CuC2N2Se2 (space group P-1) was studied in rVV10, where its net magnetic moment μ equals 0.14 μB/atom.
TaVIr2O8 (space group Immm) was studied in DFT (PBEsol), where its net magnetic moment μ equals 0.07 μB/atom.